Simulation summary

monoclinic CsSnCl3 (P21/c), (010) surface, ending in SnCl over Cl, Cl and 2 Cs
functional: r2SCAN+rVV10
specific surface energy: 0.25 J m-2

La3Pt4Ga2 (C2/m), (010) surface, ending in La3Pt4Ga2 over La3Pt4Ga2
functional: DFT-r2SCAN
specific surface energy: 1.25 J m-2

Hg₂ZnS₃(112̄0) surface (#156), terminated by Hg₂ZnS₃ over Hg₂ZnS₃
functional: DFT-r2SCAN
specific surface energy: 0.24 J m-2

ordered Mg₀.₅Zn₀.₅Se(1 0 1) surface (#122), terminated by a half layer of Se over Mg
functional: r2SCAN+rVV10
specific surface energy: 0.76 J m-2

MnPd₂As(1 0 0) surface (#225), terminated by a half layer of MnAs over 2 Pd
functional: DFT-r2SCAN
specific surface energy: 1.00 J m-2

matsubaraite (Sr₄Ti₅Si₄O₂₂) (#12), (2 0 1̄) surface plane, terminated by a half layer of Ti over 2 O
functional: DFT-r2SCAN
specific surface energy: 1.40 J m-2

BiSbO3 (Pnnm), (010) surface, ending in Bi over O
functional: r2SCAN+rVV10
specific surface energy: 0.20 J m-2

Nb₄SiTe₄(0 1 0) surface (#55), terminated by Te over Te and Nb
functional: r2SCAN+rVV10
specific surface energy: 0.15 J m-2